At the N12 level, Co4V3ZrGe4 (Pm, No. 6) shows a mean density of states in a window of roughly ±0.4 eV centred on EF of 0.909 states/eV per atom. According to r2SCAN, PdCu3Au (Cm) has a mean density of states in a window of roughly ±0.2 eV centred on EF of 0.307 states/eV per atom. At the DD-RSH-CAM level, Pb2GeO4 (I4/mmm, No. 139) (on the lattice of Ca2GeO4) shows a calculated band gap of 3.1 eV. At the HSEsol level, TiSnPb2O6 (Fm-3m, No. 225) shows a calculated band gap of 3.7 eV. At the mBEEF level, Zn2YbP2 (P-3m1, No. 164) (remark: 4f levels left out) shows a calculated band gap of 1.2 eV. According to LDA, AgAuBa (C2/m, No. 12) has a ΔHf of -0.5 eV atom⁻¹. According to PET-OMat-S (machine-learned potential), AuAgK2S2 (Ama2, No. 40) has a ΔHf of -0.7 eV atom⁻¹. At the MACE-MPA-0 (machine-learned potential) level, Pb3ZnSe3Te (Pm) shows a ΔHf of -0.4 eV atom⁻¹. According to SCAN, purple plague (Al2Au) (Fm-3m, No. 225) (+2% biaxial strain in the (111) plane, other dimensions held) has a mean density of states in a window of roughly ±0.2 eV centred on EF of 0.299 states/eV per atom, an average band velocity magnitude at EF of 11.10 10⁵ m/s, a strain energy per atom of 12.01 meV/atom and a mean in-plane normal stress in the tension-positive convention of 5.292 GPa. According to r2SCAN, NbTaLa2O8 (P2, No. 3) has a harmonic mean of the directional hole effective masses of 1.931 m₀. At the PBEsol level, Hf2RuAl3 (P63/mmc) shows a K0 of 153 GPa. At the EAM (force field) level, AlTi3 (P63/mmc, No. 194) (+2.4% biaxial strain in the (10-10) plane) shows a strain energy per atom of 12.50 meV/atom and a mean in-plane normal stress in the tension-positive convention of 4.614 GPa. At the r2SCAN level, Ag2P2Se7 (C2/m, No. 12) shows a ΔHf of 0.1 eV atom⁻¹. According to PET-OMat-S (machine-learned potential), YSe2 (P4/nmm, No. 129) has a volume of 23 Å^3/atom. According to LDA, rutile SnO2 (P42/mnm) (+2.25% shear strain between [110] and [001]) has a calculated band gap of 1.0 eV. Experiment gives unstrained SnO2 (rutile, P42/mnm) a band gap of 3.5 eV. According to PBEsol, HgSiSe (P3m1, No. 156) (at 1 GPa) has a volume of 21 Å^3/atom. At the r2SCAN level, RhSr2H5 (I4mm, No. 107) shows an elastic stiffness coefficient c33 of 94.73 GPa, an elastic stiffness coefficient c44 of 26.94 GPa, a Poisson's ratio (Voigt–Reuss–Hill average) of 0.225, a longitudinal wave speed cL in a polycrystal of 4.467 km/s, an aggregate shear-wave velocity VS of 2.663 km/s and a ΘD (elastic) of 366.0 K. At the LDA level, C8H7Cl4N2O2 (P21/m, No. 11) (at 4.5 GPa) shows a mean density of states in a window of roughly ±0.4 eV centred on EF of 0.031 states/eV per atom. According to PBEsol, ZrInN2 (Fd-3m, No. 227) has a mean density of states in a window of roughly ±0.4 eV centred on EF of 0.369 states/eV per atom and an energy relative to the P4/mmm ordering of 46.14 meV/atom. According to r2SCAN, ScMn3S4 (R-3m) has a volume of 17 Å^3/atom. According to AM05, Rb5AgO2Te (P4/mmm) has a calculated minimum direct energy gap of 1.365 eV. At the LDA level, Ni4Pt3Mn (P4/mmm, No. 123) (+1% biaxial strain in the (001) plane) (remark: not the ground state; doubtful) shows a volume of 12 Å^3/atom. At the r²SCAN+D3(BJ)-ATM level, GaV2 (Cmcm, No. 63) shows a mean density of states in a window of roughly ±0.2 eV centred on EF of 0.675 states/eV per atom. According to r2SCAN, Ca3STe2 (P-3m1) has a ΘD (elastic) of 298.9 K.